Simulation summary

Crystal; Space group; Theory; Remark; Compression modulus [GPa]
Cl4 Cs1 H2 Rb1; #97; r2SCAN meta-GGA; -; 14
Ga2 Mg3 N8 P2 Zn1; #1; HSE06 hybrid DFT; -; 179
MgZr2Ti; P4/mmm; DFT (PBEsol); -; 78
C4 Hf5 Mo2 N4 Ti1; #5; PET-OMAD-S (machine-learned potential); -; 250
Al2 Fe5 Mn1 Nb4; #38; r2SCAN meta-GGA; -; 180
Ag4 In1; #87; HSE06 hybrid DFT; -; 83
Al4 Ni1 Pt1 Ru2; #166; PET-OMat-S (machine-learned potential); -; 186
Ca1 Pb1 S2; #123; MACE-MPA-0 (machine-learned potential); -; 55
As4 In4 Mg3 Se4 Zn1; #160; PET-OMat-S (machine-learned potential); -; 47
Co1 F6 K1 Rb1; #216; CHGNet 0.3.0 (machine-learned potential); -; 21
Zr6Co3RuSn6; P-6; PET-OMat-S (machine-learned potential); -; 112
Ba2SrGa; P4/mmm; PET-OMAD-S (machine-learned potential); -; 14
Ta5Cu; C2/m; EAM (force field); doubtful: it relaxed to a cell whose proportions differ from the given one's by over 8%; 152
Nb1 Ru6 V2 Zn3; #71; PET-OMAD-S (machine-learned potential); -; 230
Co6 Ga1 In1 Sc4; #164; r2SCAN meta-GGA; doubtful: it relaxed to a cell whose proportions differ from the given one's by over 8%; 116
Co4 Cu1; #87; SevenNet-l3i5 (machine-learned potential); -; 209
Ag2 Al8 Cu2 Ni3 Pt1; #42; EAM (force field); -; 92
Ga4 Pt3 Sr1; #123; HISS; -; 106
Zr2Ag3; I4/mmm; DFT (PBEsol); -; 117
Ag1 Au3 Hg4 S4; #2; MACE-MPA-0 (machine-learned potential); -; 24
Bi2 Ca1 Cd1 P2 Sr4; #123; r2SCAN meta-GGA; -; 36
Co5 Cu1 Ti4; #123; DFT (PBEsol); -; 197
Ba3 Bi8 Ca1 Mg4; #107; SevenNet-0 (machine-learned potential); -; 23
Hf2 Mg1 S4; #12; PET-OMat-S (machine-learned potential); -; 70